{"compound": "ordered GeS₀.₈Se₀.₂", "space_group": "R3̄m", "method": "r2SCAN meta-GGA", "lowest q = 0 optical phonon frequency ν_opt (minus sign if imaginary) [cm-1]": -143.5}